Calculated properties

Q: What does r2SCAN+rVV10+SOC give for Y2AuIn in P4/mmm (remark: doubtful)?
A: The average electron speed at the Fermi level is 5.119 10⁵ m/s.

Task: estimate the HISS result for SrAg2In in F-43m (remark: doubtful).
Answer: average electron speed at the Fermi level 7.334 10⁵ m/s